Ta3Hf2N5 [Amm2] by DFT (LDA) -> volume 10.8 Å³ per atom
MoSeTe [P-6m2] by optB88-vdW -> volume 23.8 Å³ per atom